Calculations on BaSrMnO4 (I4mm) with r2SCAN+U and HSE06 yield a largest longitudinal piezoelectric stress constant of 0.93 C/m², a maximum longitudinal piezoelectric strain coefficient of 5.8 pC/N, a largest shear component of the piezoelectric strain tensor of 5.0 pC/N, a magnitude of the hydrostatic piezoelectric coefficient dh of 4.0 pC/N, a max. longitudinal piezo voltage constant g of 40.4 mV m/N and a maximum k_t² of 3.4 %.
With DFT-r2SCAN, we obtain for orthorhombic BaLaON (No. 29) a largest longitudinal piezoelectric stress constant of 2.43 C/m², a maximum longitudinal piezoelectric strain coefficient of 153 pC/N, a largest shear component of the piezoelectric strain tensor of 163 pC/N, a magnitude of the hydrostatic piezoelectric coefficient dh of 45.3 pC/N, a max. longitudinal piezo voltage constant g of 257 mV m/N and a maximum k_t² of 34.8 %.
Calculations on Cd4TeSe3 (Pmm2) with r2SCAN+rVV10 and r2SCAN yield a largest longitudinal piezoelectric stress constant of 0.21 C/m², a maximum longitudinal piezoelectric strain coefficient of 5.0 pC/N, a largest shear component of the piezoelectric strain tensor of 8.7 pC/N, a magnitude of the hydrostatic piezoelectric coefficient dh of 0.1 pC/N, a max. longitudinal piezo voltage constant g of 54.0 mV m/N and a maximum k_t² of 0.6 %.
With DFT-r2SCAN, we obtain for monoclinic SrCaLaBiO₆ (No. 7) a largest longitudinal piezoelectric stress constant of 0.29 C/m², a maximum longitudinal piezoelectric strain coefficient of 2.4 pC/N, a largest shear component of the piezoelectric strain tensor of 3.9 pC/N, a magnitude of the hydrostatic piezoelectric coefficient dh of 1.4 pC/N, a max. longitudinal piezo voltage constant g of 13.5 mV m/N and a maximum k_t² of 0.3 %.